{"formula": "GeO2, doped with 10^15 cm⁻³ Ga, grown at 1200 °C with anion share 1 and 10^0 bar of hydrogen, annealed at 1000 °C", "xc": "VASP (PBEsol with hybrid band edges)", "remark": "hydrogen from H2 or its compound with the anion, whichever gives it the lower chemical potential", "acceptor depth [eV]": 0.178}